First-principles data

monoclinic HfZrS3Se in C2/m, No. 12, atomically thin sheet, 3-layer-thick film by r2SCAN+D3(BJ) -> mean electron effective mass 0.41 m_e
orthorhombic CrGaS3 in Cmc21, No. 36 by r2SCAN+rVV10 -> mean electron effective mass 0.97 m_e